r²SCAN predicts that VFeSb in F-43m (+0.5% uniaxial strain along [001]) has a volume of 15.9 Å³/atom.
GGA-PBEsol predicts that Ti2Rh2CoNi3 in Fmmm has an energy of formation of -0.52 eV/atom.
r2SCAN+rVV10 gives HfMn$_{2}$O$_{6}$ in P$\bar{3}$1m (remark: not the ground state) a net moment of 0.67 μB/atom.
r²SCAN gives LaCuZn$_{2}$Ge in Fmm2 a volume of 18.8 Å³/atom.
rVV10 gives TiS$_{2}$ in P6$_{3}$mc (remark: doubtful: the gap is so narrow that the bands may be crossed or inverted) a theoretical band gap of 0.06 eV. When TiS2 (1T, P-3m1) is measured, the band gap is 0.17 eV.
PET-OMAD-S (machine-learned potential) gives ordered Sn$_{0.25}$Si$_{0.25}$Ge$_{0.5}$ in Pm (+1% uniaxial strain parallel to [010]) an energy relative to the unstrained cell of 0.657 meV/atom and a uniaxial stress, positive in tension of 0.829 GPa.
MACE-MPA-0+D3(BJ) (machine-learned potential) gives K$_{2}$OsO$_{2}$BrCl$_{3}$ in Fmm2 an energy of formation of -1.46 eV/atom.
r2SCAN+D3(BJ) gives ordered In$_{0.5}$Al$_{0.5}$P$_{0.5}$As$_{0.5}$ in Pmm2 (-0.75% uniaxial strain parallel to [001]) an energy relative to the unstrained cell of 0.278 meV/atom and a uniaxial stress, positive in tension of -0.493 GPa.